Computed values

[r2SCAN+rVV10] BaCaAs (I4/mmm): signed distance to the hull of all other phases (positive above) = 2 meV atom⁻¹, density of states at the Fermi energy = 0.23 per eV per atom
[r2SCAN meta-GGA] LiTbMo2O8 (No. 5): signed distance to the hull of all other phases (positive above) = -4 meV atom⁻¹
[r2SCAN+rVV10] K2PtAs2 (No. 63): signed distance to the hull of all other phases (positive above) = 14 meV atom⁻¹
[r2SCAN+rVV10] LiGa2Ge2 (No. 156): signed distance to the hull of all other phases (positive above) = 51 meV atom⁻¹, density of states at the Fermi energy = 0.32 per eV per atom
[HSE06 hybrid DFT] K2LuScS4 (No. 10): signed distance to the hull of all other phases (positive above) = 6 meV atom⁻¹
[r2SCAN+rVV10] KAsF6 (R3m): signed distance to the hull of all other phases (positive above) = 40 meV atom⁻¹
[r2SCAN meta-GGA] Tc2RuSi2 (I4/mmm): signed distance to the hull of all other phases (positive above) = 7 meV atom⁻¹, density of states at the Fermi energy = 0.40 per eV per atom
[r2SCAN meta-GGA] LiTcO4 (lithium pertechnetate) (No. 227): signed distance to the hull of all other phases (positive above) = 51 meV atom⁻¹
[r2SCAN+rVV10] BaPb2S3 (No. 139): signed distance to the hull of all other phases (positive above) = 20 meV atom⁻¹
[r2SCAN+rVV10] BaGeO3 (barium germanate) (No. 2): signed distance to the hull of all other phases (positive above) = -2 meV atom⁻¹
[r2SCAN meta-GGA] RaAu (No. 225): signed distance to the hull of all other phases (positive above) = -25 meV atom⁻¹, density of states at the Fermi energy = 0.56 per eV per atom
[r2SCAN+rVV10] Zn2GeSiAs4 (No. 5): signed distance to the hull of all other phases (positive above) = 1 meV atom⁻¹
[r2SCAN+rVV10] IF7 (Pmn21): signed distance to the hull of all other phases (positive above) = -107 meV atom⁻¹
[r2SCAN+rVV10] KAsS2 (No. 9): signed distance to the hull of all other phases (positive above) = 42 meV atom⁻¹
[r2SCAN meta-GGA] NaAgAs2S4 (P1): signed distance to the hull of all other phases (positive above) = 33 meV atom⁻¹
[r2SCAN meta-GGA] Mg2OsSi (P63/mmc): signed distance to the hull of all other phases (positive above) = 17 meV atom⁻¹, density of states at the Fermi energy = 0.58 per eV per atom